First-principles data

| Crystal | System | Method | Remark | out-of-plane IR intensity per cell [km/mol] |
|---|---|---|---|---|
| α-cristobalite SiO₂(101) with a single-silanol density of 4.9 nm⁻² | band of the O-H stretch of weakly hydrogen-bonded OH bonded to Si (the higher in wavenumber of 2 such; one mode per cell) at the reacting site before the step Ga-O-H* + HfCl4 → Ga-O-HfCl3* + HCl (earlier: GaMe3 binds at O-H and loses Me as CH4, then H2O replaces the grafted group's Me with OH, releasing CH4 (twice)), cell area 1.6 nm² | r2SCAN+rVV10 | not checked against measurements | 3.0 |